A neutral Se-site vacancy (V(Se)) in AgBaSeF (P4/nmm) (Se-rich regime) was studied in r²SCAN, where its unrelaxed E_form equals 3.20 eV and its ΔM_net equals 0.0 Bohr magnetons.
Within HSE06, a Mg interstitial (Mg(i)) in ZnMg2N2 (I4/mmm) (remark: further charges may be stable) is found to have a (+2/+1) defect level above the top of the valence band of 1.18 eV, a (+2/+1) defect level below the bottom of the conduction band of 0.15 eV, a (+1/0) defect level above the top of the valence band of 1.29 eV and a (+1/0) defect level below the bottom of the conduction band of 0.04 eV.
the (101) Ga4Ca3 surface (Immm) (terminated by a half-occupied layer of Ca, with Ca and Ga beneath) was studied in r²SCAN, where its mean in-plane tensile surface stress equals -0.4 N/m.
Pd vacancy in Rb2Pd3Se4 (Fddd) (site 8a at 0.12 0.12 0.12, in the growth that favours it most) was studied in r2SCAN+rVV10 with HSE06 band edges, where its defect formation energy at mid-gap equals 1.17 eV.
Within r²SCAN, the (010) surface of Zn3(BO3)(PO4) (Cm) (ending in half a plane of Zn over BO2) is found to have a Zn surface-atom displacement along the outward normal, referenced to the slab center of -0.39 Å.
Within r²SCAN, the (001) Rh2BaSi2 surface (P2_1/c) (terminated by a half-occupied layer of Ba, with Rh, Si, Rh, Si, Si, Rh, Si, Rh, 2 Ba and Rh beneath) is found to have a work function Φ of 2.67 eV.
Within CCSD(T) embedded in RPA+, Te vacancy hopping in SrTe (rock-salt, charge state +2) (remark: not checked against measurements) is found to have a migration barrier for the shortest hop (4.74 Å) of 1.76 eV.
Within r²SCAN, the (101) Mo2DyCsO8 surface (P2/c) (O-terminated, with O and 2 O beneath, from the bulk band edges) (remark: 4f levels left out) is found to have an E_vac − E_CBM of 3.88 eV.
A Ca atom occupying a Cs lattice site (Ca(Cs)) in CsOH·3H2O (P2_1/c) was studied in r2SCAN+rVV10 with HSE06 band edges, where its no. of unpaired electrons for defect charge +1 equals 0.00 and its no. of unpaired electrons for defect charge 0 equals 1.
Within r2SCAN with HSE06 band edges, an Al interstitial (Al(i)) in monoclinic AlGaO3 (remark: further charges may be stable) is found to have a ZPL energy for hole capture by the +1 charge state of 3.64 eV, a reorganisation energy λ for hole capture by a centre of charge +1 of 1.25 eV, a ⟨ħω⟩ (h⁺ capture, initial q = +1) of 78 meV, a Huang–Rhys factor (lower bound) for hole capture in the +1 charge state of 16.0, a classical energy barrier for hole capture by multiphonon emission at charge +1 of 1.15 eV and an Eem (radiative h⁺ capture, initial charge +1) of 2.40 eV.
Within r²SCAN, a random alloy of Y5GeSn3 (Cmce) (remark: The cell didn't keep the structure that is given, since it was strained by 4%, so its values are those of a distorted form) is found to have an energy of mixing of 13.7 meV atom⁻¹, a symmetric Margules parameter W of 0.164 eV per shared site, a density of 5.87 g/cm3 and a volume expansion relative to Vegard's rule of 0.0 %.
Within HSE06, the (100) Ruddlesden–Popper TiPrNaO4 surface (TiPrNaO4-terminated, with TiPrNaO4 beneath, from the bulk band edges) (remark: 4f levels left out) is found to have an ionization energy of 5.82 eV.
Within r²SCAN, the (001) Rh5MnMg2B2 surface (P4/mbm) (Mg2MnB2-terminated, with 5 Rh beneath and, on the other side, terminated by 5 Rh, with Mg2MnB2 beneath) is found to have an averaged surface energy E_surf of 2.38 J/m2 and an average isotropic surface stress (positive = tensile) of 1.6 N/m.
The (001) surface of C5H10CuO6 (P21) (ending in O over 2 H, from the bulk band edges) was studied in r2SCAN+rVV10, where its E_vac − E_CBM equals 4.66 eV.
Within HSE06, the Al-N pair (Al(Ti)–N(O)) in anatase TiO2 (I4_1/amd) (remark: the host may rearrange around Al_Ti–N_O(0)) is found to have a metastable (+1/0) defect level above the top of the valence band of 3.19 eV, a metastable (+1/0) defect level below the bottom of the conduction band of 0.45 eV, a metastable (0/-1) defect level above the top of the valence band of 2.03 eV and a metastable (0/-1) defect level below the bottom of the conduction band of 1.61 eV.
Within HSE06, the (112) CdCuF4 surface (I4/mcm) (F-terminated, with 2 F beneath, from the bulk band edges) is found to have an E_vac − E_CBM of 3.86 eV.